We ran PBEsol on Fe2Be17 (space group R-3m) (compare: mixture) and found that its PBEsol band gap is 0.00 eV.